Simulation summary

When the reaction CH3S* → CH3* + S* at a full inhibitor layer of methanethiol (bound by MeSH → CH3S* + ½ H2; 8.1 per nm²) on bare W(110) slab (slab cell with a surface area of 1.48 nm²) is calculated with transition-state theory on rev-vdW-DF2//r²SCAN+rVV10 (remark: r2SCAN+rVV10 missed its lab check on layers' densities and losses; a higher saddle may lie on the way; other bonds change too; the products may lie far above their lowest places), the log10 of the reverse rate constant in s⁻¹ at 250 °C is 7.3.
When an O atom (neighbours Ga at 1.83 Å (which has 4 O), In at 2.20 Å (5 O), In at 2.26 Å (6 O), In at 2.42 Å (6 O); 3.34 Å from the defect) at an O vacancy (charge +1; the missing O was bonded to 2 In and 1 Ga; nearest metals In at 2.0 Å, Ga at 2.0 Å, In at 2.1 Å, Ga at 3.3 Å and Zn at 3.5 Å) in InGaZnO<sub>4</sub> quenched into the amorphous state at 3 K ps⁻¹ is calculated with HSE06 on r²SCAN geometries (remark: not checked against measurements; a learned potential made the glass; it may ionize in a larger cell; this form is never the stable one in HSE06), the ¹⁷O isotropic hfcc is -52.4 MHz, the smallest-magnitude principal component of the oxygen-17 hyperfine interaction is -43.4 MHz, the principal value of A(¹⁷O) with the second-largest magnitude is -43.8 MHz and the principal value of A(¹⁷O) with the largest magnitude is -70.2 MHz.
We ran LAK ΔSCF on r²SCAN geometries on a Ga atom (with a share of the trapped electrons; neighbours O at 1.84, 1.87 and 1.93 Å; nearest metal Ga at 2.43 Å; 4.58 Å from the defect) at an O vacancy holding one H (charge -1; as H on metal; the missing O was bonded to 3 Ga; nearest metals Ga at 1.9 Å, Ga at 2.0 Å, Ga at 2.6 Å, Ga at 3.2 Å and Ga at 3.4 Å) in non-crystalline In-Ga oxide of metal composition In:Ga = 1:5 (remark: not checked against measurements; a learned potential made the glass; metals trap two of the electrons, and in HSE06 such forms are almost never as stable as charge +1; without the cell's charged background, about 0.2 eV higher per unit of positive charge) and found that its ΔBE(Ga 2p) relative to the Ga mean in the defect-free film is -0.34 eV.
When the reaction OH* + PhSH → SPh* + H2O (PhSH = benzenethiol) on amorphous Al<sub>2</sub>O<sub>3</sub> with 7.2×10¹⁴ OH/cm² (slab cell with a surface area of 1.11 nm²) is calculated with r²SCAN+rVV10 (remark: one patch of a glass that a learned potential made; the slab has a lower form), the Al–S bond length of the newly formed bond in the product is 2.23 Å.